Simulation summary

Within r2SCAN meta-GGA, a (001) slab of Au6La [C2/c, #15] (8.9 Å slab) is found to have a surface energy γ of 0.91 J/m².
A (110) slab of AgIn4 [I4/m, #87] (4.9 Å slab) was studied in r2SCAN meta-GGA, where its surface energy γ equals 0.39 J/m².